Simulation summary

Within RPBE on r2SCAN geometries, the recoil ejection of SiCl3 from the surface of (100) silicon substrate, originally bare with buckled dimers in a p(2×2) pattern, that has taken up 10.2 × 10¹⁴ Cl atoms cm⁻² (center-of-mass impulse on SiCl3 along the outward normal, with its Si atom 1.03 Å below the highest atom and 1 Si-Si bond to the substrate, cell area 1.18 nm², T = 0 K) (remark: the same calculation in r2SCAN missed its lab check on differences between elements' cohesive energies) is found to have an energy to remove a neutral SiCl3 fragment to infinity without any relaxation of 1.94 eV.
Within RPBE on r2SCAN geometries, the recoil ejection of GeH2 from the surface of H/Si0.5Ge0.5(100)-(2×1) (1 H per dimer atom) + HCl (3.3 nm⁻²) (GeH2 with 2 Ge-Ge bonds to the surface given a translational kick straight out along the normal, its Ge starting 3.37 Å under the highest atom, in a 1.22 nm² cell at 0 K) (remark: not checked against measurements) is found to have an energy to remove a neutral GeH2 fragment to infinity without any relaxation of 3.33 eV.